Calculated properties

MgSn3O4 (space group I4mm), 2D sheet, 1 layer by HSE06@PBE -> calculated band gap 3.46 eV
CuGaSSe (space group P3m1) by PBEsol -> formation enthalpy -0.41 eV per atom
Pt3SSe5, nitrogen replacing sulfur in a sheet, 1 in 4 by LDA -> total magnetization of the cell 1 μB, maximum spin magnetic moment on a single atom 0.675 μB
ThSc3As4 (space group Pm-3m), lanthanum replacing thorium, 1 in 4 by TPSS (remark: doubtful: it includes the strain energy of another functional's geometry) -> substitution energy -0.06 eV